Computed values

[DFT-r2SCAN] amorphous InGaZnO4 with a low mass density of 5.24 g cm⁻³, In atom (bonded to 5 O; 3.57 Å from the defect) at an O vacancy with one H 2.4 Å away (charge -1; as H on metal; the missing O was bonded to 1 Ga and 2 Zn; the metals nearest to the vacant site are Zn at 1.5 Å, Ga at 1.6 Å, Zn at 1.6 Å, Zn at 3.5 Å and Ga at 3.6 Å) (remark: not checked against measurements; a learned potential made the glass; metals trap two of the electrons, and in HSE06 such forms are almost never as stable as charge +1; without the cell's charged background, about 0.2 eV higher per unit of positive charge; with the core hole its sign may differ): In 1s XPS binding energy shift (initial-state approximation) referenced to the mean of all In sites in the defect-free film = -0.65 eV, change in the atom's initial-state In 1s binding energy on introducing the defect = -0.09 eV
[DFT-r2SCAN] amorphous In-Ga-Zn oxide (In:Ga:Zn = 5:1:6), In atom (bonded to 5 O; 3.18 Å from the defect) at an O vacancy holding one H (charge -1; as H on metal; the missing O was bonded to 3 In and 1 Zn; nearest metals Zn at 1.7 Å, In at 1.9 Å, In at 2.7 Å, Zn at 3.1 Å and In at 3.2 Å) (remark: not checked against measurements; a learned potential made the glass; metals trap two of the electrons, and in HSE06 such forms are almost never as stable as charge +1; without the cell's charged background, about 0.2 eV higher per unit of positive charge; with the core hole its sign may differ): In 1s XPS binding energy shift (initial-state approximation) referenced to the mean of all In sites in the defect-free film = -0.18 eV, change in the atom's initial-state In 1s binding energy on introducing the defect = -0.24 eV
[DFT-r2SCAN] amorphous In-Ga mixed oxide with a molar In-to-Ga ratio of 2:1, In atom (bonded to 5 O and 1 H; to 6 O without the defect; 2.16 Å from the defect) at an O vacancy holding one H (charge +1; as H on metal; the missing O was bonded to 2 In and 2 Ga; nearest metals Ga at 2.0 Å, In at 2.0 Å, In at 2.2 Å, Ga at 2.5 Å and Ga at 3.7 Å) (remark: not checked against measurements; a learned potential made the glass; without the cell's charged background, about 0.2 eV higher per unit of positive charge; with the core hole its sign may differ): In 1s XPS binding energy shift (initial-state approximation) referenced to the mean of all In sites in the defect-free film = 0.09 eV, change in the atom's initial-state In 1s binding energy on introducing the defect = 0.26 eV
[DFT-r2SCAN] a-InGaZnO (In:Ga:Zn = 4:1:1), In atom (with a share of the trapped electrons; neighbours O at 2.14, 2.18, 2.19, 2.19 and 2.38 Å; nearest metal In at 2.79 Å; 2.05 Å from the defect) at an O vacancy (charge 0; the missing O was bonded to 4 In; nearest metals In at 2.0 Å, In at 2.1 Å, In at 2.5 Å, In at 2.7 Å and Ga at 3.4 Å) (remark: not checked against measurements; a learned potential made the glass; with the core hole its sign may differ): In 1s XPS binding energy shift (initial-state approximation) referenced to the mean of all In sites in the defect-free film = 0.26 eV, change in the atom's initial-state In 1s binding energy on introducing the defect = 0.43 eV
[DFT-r2SCAN] amorphous In-Zn mixed oxide with a molar In-to-Zn ratio of 1:2, In atom (bonded to 6 O; 3.54 Å from the defect) at an O vacancy with two H 4.3 Å away (charge 0; as two H on metals; the missing O was bonded to 4 In; the metals nearest to the vacant site are In at 2.2 Å, In at 2.7 Å, In at 2.7 Å, In at 2.9 Å and Zn at 3.0 Å) (remark: not checked against measurements; a learned potential made the glass; includes a lasting rearrangement of the glass; with the core hole its sign may differ): In 1s XPS binding energy shift (initial-state approximation) referenced to the mean of all In sites in the defect-free film = -0.37 eV, change in the atom's initial-state In 1s binding energy on introducing the defect = -0.25 eV
[DFT-r2SCAN] amorphous In-Zn mixed oxide with a molar In-to-Zn ratio of 1:1, In atom (bonded to 5 O; 3.81 Å from the defect) at an O vacancy with one H 2.3 Å away (charge -1; as H on metal; the missing O was bonded to 1 In and 3 Zn; the metals nearest to the vacant site are In at 1.5 Å, Zn at 1.7 Å, Zn at 1.9 Å, Zn at 2.4 Å and Zn at 3.4 Å) (remark: not checked against measurements; a learned potential made the glass; it may ionize in a larger cell; metals trap two of the electrons, and in HSE06 such forms are almost never as stable as charge +1; without the cell's charged background, about 0.2 eV higher per unit of positive charge; with the core hole its sign may differ): In 1s XPS binding energy shift (initial-state approximation) referenced to the mean of all In sites in the defect-free film = -0.14 eV, change in the atom's initial-state In 1s binding energy on introducing the defect = 0.06 eV
[DFT-r2SCAN] amorphous In-Ga-Zn oxide (In:Ga:Zn = 3:1:2), In atom (bonded to 4 O; to 5 O without the defect; 2.27 Å from the defect) at an O vacancy (charge 0; the missing O was bonded to 3 In; nearest metals In at 1.9 Å, In at 1.9 Å, In at 2.3 Å, Zn at 3.5 Å and Zn at 3.5 Å) (remark: not checked against measurements; a learned potential made the glass; with the core hole its sign may differ): In 1s XPS binding energy shift (initial-state approximation) referenced to the mean of all In sites in the defect-free film = 0.61 eV, change in the atom's initial-state In 1s binding energy on introducing the defect = 0.44 eV
[DFT-r2SCAN] a-InGaZnO (In:Ga:Zn = 3:1:1), In atom (bonded to 5 O; 3.49 Å from the defect) at an O vacancy (charge +2; the missing O was bonded to 4 In; nearest metals In at 2.2 Å, In at 2.4 Å, In at 2.5 Å, In at 2.8 Å and Zn at 3.3 Å) (remark: not checked against measurements; a learned potential made the glass; includes a lasting rearrangement of the glass; without the cell's charged background, about 0.2 eV higher per unit of positive charge; with the core hole its sign may differ): In 1s XPS binding energy shift (initial-state approximation) referenced to the mean of all In sites in the defect-free film = -0.43 eV, change in the atom's initial-state In 1s binding energy on introducing the defect = 0.01 eV